| Formula | Symmetry | System | observed | Theory | Remark | Result |
|---|---|---|---|---|---|---|
| WFeIr2 | P4/mmm | - | - | PBEsol | - | density of states N(E) averaged over approximately E$_{F}$ ± 0.4 eV 0.696 states/eV per atom |
| SrRuIr$_{2}$Ga$_{4}$ | #166 | - | - | r2SCAN | - | density of states N(E) averaged over approximately E$_{F}$ ± 0.4 eV 0.361 states/eV per atom |
| Hf$_{3}$S$_{4}$Te$_{2}$ | #156 | Zr substitutional on Hf (site 2 of 3), substitution level 1/12 | - | EV93 | - | density of states N(E) averaged over approximately E$_{F}$ ± 0.4 eV 0.210 states/eV per atom |
| BaSrZn2 | R3m | Eu substituting for Ba, 1 in 7 | - | PBEsol | - | density of states N(E) averaged over approximately E$_{F}$ ± 0.4 eV 1.068 states/eV per atom; spin polarization near the Fermi level 13.11 %; total spin magnetic moment of the cell 7.454 Bohr magnetons; maximum spin magnetic moment on a single atom 6.897 Bohr magnetons |
| UGa3 | Pm-3m | - | ordered moment = 0.8 μB (AuCu3 type, for U, neutron diffraction or Mössbauer) | HSE06 | - | density of states N(E) averaged over approximately E$_{F}$ ± 0.4 eV 0.319 states/eV per atom; maximum spin magnetic moment on a single atom 2.266 Bohr magnetons |
| WMo$_{2}$Ru$_{5}$ | #42 | neutral W-on-Ru antisite defect (site 1 of 3), 32-atom simulation cell | - | HSE12s | - | density of states N(E) averaged over approximately E$_{F}$ ± 0.4 eV 0.724 states/eV per atom |
| Ti$_{5}$Ga$_{2}$N$_{3}$ | #166 | - | - | LAK | - | density of states N(E) averaged over approximately E$_{F}$ ± 0.4 eV 0.441 states/eV per atom |
| Sn$_{4}$S$_{7}$Te | #6 | - | - | optB86b-vdW | - | density of states N(E) averaged over approximately E$_{F}$ ± 0.4 eV 0.114 states/eV per atom |
| MgRu$_{2}$Ge$_{2}$ | #139 | Mn substitutional on Mg, substitution level 1/5 | - | HSEsol | - | density of states N(E) averaged over approximately E$_{F}$ ± 0.4 eV 0.198 states/eV per atom; spin polarization near the Fermi level -5.73 %; total spin magnetic moment of the cell 4.903 Bohr magnetons; maximum spin magnetic moment on a single atom 4.747 Bohr magnetons |
| Ti$_{7}$C$_{2}$N$_{5}$ | #166 | P substitutional on N (site 3 of 3), with 5% phosphorus | - | MS-B86bl | - | density of states N(E) averaged over approximately E$_{F}$ ± 0.4 eV 0.359 states/eV per atom |
| HfPt$_{4}$Se$_{9}$Te | #156 | neutral Pt vacancy (site 4 of 4), 45-atom simulation cell | - | rVV10 | - | density of states N(E) averaged over approximately E$_{F}$ ± 0.4 eV 0.374 states/eV per atom |
| ScTi$_{3}$AsP | #38 | - | - | r2SCAN | - | density of states N(E) averaged over approximately E$_{F}$ ± 0.4 eV 0.752 states/eV per atom; mixing energy relative to ScTi$_{3}$As$_{2}$ and ScTi$_{3}$P$_{2}$ in the I4mm structure 8.257 meV per atom |
| Mn$_{2}$Al | #139 | Re substitutional on Mn, substitution level 1/18 | - | r²SCAN+rVV10 | - | density of states N(E) averaged over approximately E$_{F}$ ± 0.4 eV 0.760 states/eV per atom |
| Ta$_{4}$NbCN$_{4}$ | #156 | Sb substitutional on Nb, substitution level 1/4 | - | r2SCAN | - | density of states N(E) averaged over approximately E$_{F}$ ± 0.4 eV 0.301 states/eV per atom |
| Y$_{4}$SbAsSe$_{2}$ | #10 | W substitutional on Sb, substitution level 1/4 | - | MS0 | - | density of states N(E) averaged over approximately E$_{F}$ ± 0.4 eV 0.451 states/eV per atom |
| Zr$_{3}$InN | #63 | neutral In vacancy, 30-atom simulation cell | - | OFR2 | - | density of states N(E) averaged over approximately E$_{F}$ ± 0.4 eV 0.634 states/eV per atom |
| HfCoIn$_{5}$ | #123 | Al substitutional on In (12-fold site), substitution level 1/20 | - | PBEsol | - | density of states N(E) averaged over approximately E$_{F}$ ± 0.4 eV 0.477 states/eV per atom |
| W$_{2}$Mo$_{2}$P$_{5}$As$_{3}$ | #8 | neutral Mo-on-W antisite defect (next to 3 As and 4 P), 36-atom simulation cell | - | PBEsol | - | density of states N(E) averaged over approximately E$_{F}$ ± 0.4 eV 0.217 states/eV per atom |
| Ta$_{4}$Mo$_{3}$ | #166 | - | - | AM05 | - | density of states N(E) averaged over approximately E$_{F}$ ± 0.4 eV 0.796 states/eV per atom |
| Ta$_{6}$C$_{3}$N | #146 | B substitutional on C (site 3 of 3), substitution level 1/12 | - | HSE06 | - | density of states N(E) averaged over approximately E$_{F}$ ± 0.4 eV 0.331 states/eV per atom |
| Ta$_{2}$Nb$_{3}$Ge | #65 | - | - | OFR2 | - | density of states N(E) averaged over approximately E$_{F}$ ± 0.4 eV 0.871 states/eV per atom |
| Pu$_{4}$SbP$_{3}$ | #221 | - | - | PBEsol | - | density of states N(E) averaged over approximately E$_{F}$ ± 0.4 eV 3.056 states/eV per atom; spin polarization near the Fermi level 96.18 %; shear modulus (VRH average) 48.91 GPa; Young's modulus (Voigt–Reuss–Hill average) 122.4 GPa; maximum spin magnetic moment on a single atom 4.651 Bohr magnetons; mixing energy relative to PuSb and PuP in the Fm$\bar{3}$m structure 117.7 meV per atom |
| AgCr$_{4}$MnSe$_{8}$ | #119 | Cl substitutional on Se (next to 3 Cr and 1 Mn), substitution level 1/16 | - | PBEsol | - | density of states N(E) averaged over approximately E$_{F}$ ± 0.4 eV 0.224 states/eV per atom; spin polarization near the Fermi level 89.30 %; total spin magnetic moment of the cell 33 Bohr magnetons; maximum spin magnetic moment on a single atom 4.170 Bohr magnetons |
| Fe$_{9}$Se$_{7}$S | #216 | - | - | SOGGA | doubtful | density of states N(E) averaged over approximately E$_{F}$ ± 0.4 eV 0.930 states/eV per atom; spin polarization near the Fermi level -54.86 %; maximum spin magnetic moment on a single atom 1.857 Bohr magnetons |